Task: estimate the rev-vdW-DF2 result for CH₂CH₂OH on the dmpd-covered Ru(0001) surface (1.3 dmpd nm⁻²) (1.59 nm² cell, dmpd: 2,4-dimethylpentadienyl).
Answer: shortest C–Ru bond length between adsorbate and surface 2.17 Å, shortest O–Ru bond length between adsorbate and surface 2.23 Å, d_max(C-H) within the adsorbate 1.11 Å, C–C bond length in the adsorbate 1.51 Å, d(C–O) in the adsorbate 1.47 Å and d(O–H) in the adsorbate 0.98 Å